Computed values

crystal, symmetry, functional, remark, energy of mixing from Cu3AgO4 and Li3AgO4 in the Pmmm structure [meV/atom]
LiCu2AgO4, Pmm2, HISS, doubtful: it includes the strain energy of another functional's geometry, -59.42